First-principles data

| Compound | Space group | System | Functional | Remark | Result |
|---|---|---|---|---|---|
| TiAl3 | I4/mmm, no. 139 | bound I–vacancy pair, with the vacancy on the Ti site,, I coordination: 3 Ti + 9 Al, one Al atom shifted from Al site to Ti site | r²SCAN | not checked against measurements; the lowest interstitial has a host atom off its site, which may take a high barrier to reach; a lower, broken-up form of the interstitial isn't counted | Eb of interstitial I to the vacancy (no ZPE, Eb > 0 for attraction) 3.16 eV; Eb of interstitial I to the vacancy (with ZPE, Eb > 0 for attraction) 3.16 eV |
| Ti2N | P42/mnm, no. 136 | bound I–vacancy pair, with the vacancy on the Ti site,, I coordinated by 8 Ti and 2 N, host N displaced from the lattice sites | r2SCAN+rVV10 on rescaled r2SCAN geometries | not checked against measurements; the lowest interstitial has a host atom off its site, which may take a high barrier to reach; in the undisturbed crystal it would dissolve less, bind to vacancies more strongly and perhaps move faster; the small cell strains the interstitial, raising its energy | Eb of interstitial I to the vacancy (no ZPE, Eb > 0 for attraction) 5.54 eV; energy released when the vacancy captures an interstitial I atom (positive if exothermic, with r²SCAN zero-point correction) 5.55 eV |